Calculated properties

Ca₄Cd₃Ag (space group #229) was studied in LDA (remark: doubtful: it includes the strain energy of another functional's geometry), where its energy of mixing ΔE_mix (reference states: CaAg and CaCd, both in space group Pm3̄m) equals 14.19 meV atom⁻¹.